DFT results

DFT-HSE06 predicts that Cs2Er2NpSe6 (space group C2/m) (remark: 4f levels left out) has a computed band gap of 2.43 eV.
r2SCAN+rVV10 predicts that C16H11Cl3O5 (space group P-1) has an electrons per atom (filled shells, Cl 3p) of 5.1 and a band centre from the valence band top (filled shells, Cl 3p) of -3.23 eV.
DFT-r2SCAN gives Ga2Co2Y (space group P4/nmm) a resistivity times mean free path along worst axis of 26.5 ×10⁻¹⁶ Ω m².
DFT-r2SCAN predicts that perovskite mercury titanate (space group R-3c) has a nearest neighbours (Ti–O) of 1.98 Å and a nearest neighbours (Hg–O) of 2.24 Å.
DFT-r2SCAN gives GaPtSi (space group P4/nmm) an interband ε2 (3 eV) of 10 and an interband ε2 (5 eV) of 7.1.
DFT-r2SCAN gives IrRbF5 (space group C2/c) a mean spins with what they induce (Ir) of 1 μB.
DFT-r2SCAN predicts that Nb3TaZr (space group Cmcm) has an interband ε2 (3 eV) of 17 and an interband ε2 (5 eV) of 18.
DFT-r2SCAN gives Mg2LaSr (space group Fm-3m) an interband ε2 (0.5 eV) of 53, an interband ε2 (0.75 eV) of 44, an interband ε2 (1 eV) of 22, an interband ε2 (1.25 eV) of 15, an interband ε2 (1.5 eV) of 22 and an interband ε2 (2 eV) of 13.
DFT-HSE06 predicts that MnGaMoO6 (space group P42nm) has a computed least direct gap of 1.24 eV.
DFT-r2SCAN predicts that ZnBi4O9 (space group P2/c) has an elastic constant (C44) of 35.8 GPa, an elastic constant (C55) of 45.4 GPa, an elastic constant (C66) of 38.3 GPa, an elastic constant (C15) of -20.0 GPa, an elastic constant (C25) of -12.2 GPa and an elastic constant (C35) of -18.7 GPa.
DFT-r2SCAN gives ScHf2Co4Si4 (space group Immm) a sizes of spin moments (with spin-orbit coupling, Co) of 0.49 μB and a net spin moment (with spin-orbit coupling) of 1.55 μB per formula unit.
r2SCAN+rVV10 shifted to the HSE06 gap gives palladous sulfate (PdSO4) (space group Cc) a refractive index at long wavelengths of 1.88, an electronic permittivity of 3.53, a refractive index at 589 nm of 1.94, a birefringence at long wavelengths of 0.298, a birefringence at 589 nm of 0.360 and a Abbe number of 16.
r2SCAN+rVV10 gives TiAgF6 (space group C2/m) a mean Bader charge (Ag) of 1.38 e, a mean Bader charge (Ti) of 2.55 e and a mean Bader charge (F) of -0.65 e.
r2SCAN+rVV10 gives GaMnCs2S4 (space group Fddd) a quadrupole coupling size (Mn) of 15.9 MHz, a highest NQR line (Mn) of 4.74 MHz, a field gradient Vzz (Ga) of 3.18 ×10²¹ V/m², a field gradient's asymmetry (Ga) of 0.34, a quadrupole coupling size (Ga) of 13.2 MHz and a highest NQR line (Ga) of 6.71 MHz.
DFT-r2SCAN predicts that Cu4Pd8Y (space group I4/mmm) has a field gradient Vzz (Y) of -0.94 ×10²¹ V/m², a field gradient's asymmetry (Y) of 0.00, a field gradient Vzz (Cu) of 1.85 ×10²¹ V/m², a field gradient's asymmetry (Cu) of 0.18, a quadrupole coupling size (Cu) of 9.85 MHz and a highest NQR line (Cu) of 4.95 MHz.
DFT-r2SCAN gives Sc3Ir7B2 (space group Cmmm) a colour CIELAB (L*) of 77, a colour CIELAB (a*) of -1, a colour CIELAB (b*) of -2 and a colour CIELAB (C*) of 2.